Computed values

[PET-OMat-S (machine-learned potential)] La6AlPb (space group P4/mmm) (remark: without LO-TO splitting): top zone-centre optical mode = 163 1/cm